Computed values

Within r2SCAN, RuPd3Ge4 [Pm] is found to have an average bond length from Ge to its 8 closest atoms of 2.641 Å.
TiRu4Si2Ge [Pmmm] was studied in r2SCAN, where its average bond length from Ge to its 8 closest atoms equals 2.573 Å.